- reaction SO(OH)2⁺(g) → SO(OH)⁺(g) + OH(g), parent molecule: sulfurous acid: ωB97M-V//ωB97X-D3(BJ) (remark: not checked against measurements) dissociation energy at 0 K 1.56 eV
- the fcc Cu(111) / 3 B atoms per nm² / fcc Cu(111) junction, listed from the bottom up, close-packed rows parallel, the two leads aligned: PBEsol + Landauer transport (remark: the same calculation in r2SCAN missed its lab check on sharp joins of pure metals; an idealized interface) AR 0.195 fΩ m², average probability of electron reflection 17.8 %, areal Landauer conductance 0.9160 ×10¹⁵ S/m²
- bare Ru(0001), reaction HfCp(NMe2)3 → C11H22HfN3* + H* (by C-H scission; HfCp(NMe2)3 = (cyclopentadienyl)tris(dimethylamido)hafnium) at a full inhibitor layer of trimethoxy(propyl)silane (bound by Si(nPr)(OMe)3 → SiC6H15O3* + ½ H2; 1.9 per nm²), less one molecule per cell,, 1.57 nm² cell: r2SCAN+rVV10 C–H distance between the reacting atoms in the transition state 1.48 Å, H–Ru distance between the reacting atoms in the transition state 1.69 Å, C–Ru distance between the reacting atoms in the transition state 2.08 Å
- α-quartz SiO2(0001) with 9.7 geminal silanols per nm², following Cl-for-OH substitution at 0.7 per nm², reaction OH(surface) + HCl(g) → Cl(surface) + H2O(g), 1.44 nm² cell: RPBE//r2SCAN+rVV10 (remark: not checked against measurements) mean reaction energy between zero coverage and this coverage 0.48 eV
- C DB backed by three Si atoms near the 4H-SiC(0001)/Al2O3 interface, 1.0 Å into the 4H-SiC from interface 2, the C face, (000-1), of 4H-SiC against Al2O3, total charge +1, reaction: C-H → bare C + H in a nearby bond: hybrid DFT (HSE06) (remark: one path at one site in one model; the products have a lower arrangement; this method missed its lab check) energy of the final state relative to the neutral passivated site alone and a hole at the valence edge of 4H-SiC 0.83 eV
- ring opening of adsorbed cyclo[C(CC)CCCHCHCH] to CCHCHCHC(C)CC* on Mo(321): r2SCAN+rVV10//rev-vdW-DF2 (remark: the same calculation in rev-vdW-DF2 missed its lab check) activation energy from the adsorbed reactant 0.86 eV
- polar-face SiO2/4H-SiC structure with one C atom near the interface replaced by Si, 5.8 Å into the 4H-SiC from interface 2, the C face, (000-1), of 4H-SiC against SiO2, at a site bonded to 4 Si: HISS (remark: one site in one model; the same calculation in HSE06 missed its lab check) U_eff = E(q+1) + E(q−1) − 2E(q) at q = +1 0.70 eV
- the gas-phase dissociation Se(NEtMe)(OH)⁺ → Se(OH)⁺ + NEtMe: ωB97M-V//ωB97X-D3(BJ) (remark: not checked against measurements; the ion is at best metastable) dissociation energy at 0 K 3.64 eV
- interstitial O in amorphous InGaZnO4, at a site where it rests at charge 0 as a peroxide ion, with O bonded to Zn at 1.95 Å, Zn at 2.06 Å, and O bonded to Ga at 1.90 Å, In at 2.32 Å: DFT (r2SCAN) (remark: a learned potential made the glass; not checked against measurements, and a related check on crystals missed; one site in one model) (0/-2) thermodynamic transition level above the valence band edge 0.74 eV
- amorphous GaZnO_x (Ga/Zn = 1/5), O atom (neighbours Ga at 1.82 Å (which has 4 O), Ga at 1.89 Å (3 O), Zn at 2.22 Å (4 O), Zn at 2.35 Å (4 O); 3.77 Å from the defect) at an O vacancy holding one H (charge 0; as H on metal; the missing O was bonded to 2 Ga and 1 Zn; nearest metals Ga at 1.9 Å, Ga at 2.0 Å, Ga at 2.5 Å, Zn at 2.5 Å and Zn at 3.1 Å): LAK on r2SCAN geometries (remark: a learned potential made the glass; this form is never the stable one in HSE06) s-channel spin population in the atom's projector augmented-wave sphere 0.003 electrons, atomic p spin population (PAW sphere) 0.064 electrons
- cubic BAs in F-43m, interstitial Cu, with the pure elements as reservoirs: rev-vdW-DF2 with HSE06 band edges (remark: a lower state may be missing; not checked against measurements) ΔH_f (E_F = E_VBM + E_g/2) 3.62 eV, thermodynamically stable charge state at E_F = E_VBM + E_g/2 1 e
- an isolated pair of neutral B and Te atoms, lowest electronic state found, spin-unrestricted: scalar-relativistic r2SCAN net unpaired electron count at an internuclear distance of 0.45 Å 1, net unpaired electron count at an internuclear distance of 0.5 Å 1, net unpaired electron count at an internuclear distance of 0.6 Å 1, net unpaired electron count at an internuclear distance of 0.7 Å 1, net unpaired electron count at an internuclear distance of 0.8 Å 1, net unpaired electron count at an internuclear distance of 0.9 Å 1
- hexagonal TaSi2 in P6_222, Ru replacing Ta at a stacking fault with (0001) fault plane, with a shift of 1/6[2-1-10]: PBEsol on r2SCAN geometries (remark: not checked against measurements) segregation energy at the site closest to the fault plane (negative = bound) 0.226 eV, segregation energy at the lowest-energy site near the fault (negative = bound) -0.218 eV
- indium at the coincidence-lattice interface of copper (111) with the nitrogen-terminated (0001) face of WC-type TaN, most stable site, one solute atom per 0.66 nm², matched at 4:3 surface cells, rotated by 30°, TaN strained by -0.6% and -0.6%: DFT (r2SCAN) (remark: an idealized interface, with no sites tried inside the TaN) smallest In-Cu spacing around the In solute 2.59 Å, Bader charge on the In solute atom 0.43 e, atomic volume of the In solute (Voronoi) 12.7 Å3
- tetragonal TaAl3 in I4/mmm, Al_Ta–V_Ta defect complex, D022 structure: RPBE (remark: the same calculation in r2SCAN missed its lab check on diffusion in compounds) effective energy of formation of the defect at 300 °C, stoichiometric crystal 3.19 eV
- cubic GaAs in F-43m, oxygen on the arsenic sublattice at the Ga-core 90° Shockley partial dislocation, Burgers vector 1/6⟨112⟩, line along ⟨110⟩, glide plane (111), core structure: glide set, with the double-period reconstruction, one defect per 16.0 Å of line: HSE06 on r2SCAN geometries (remark: the same calculation in r2SCAN missed its lab check in Si; includes the potential of a charged line, which depends on the cell) dislocation binding energy for a Fermi level 0.45 eV above the valence band maximum, positive if attractive 1.23 eV, dislocation binding energy for a Fermi level 1.19 eV above the valence band maximum, positive if attractive 1.09 eV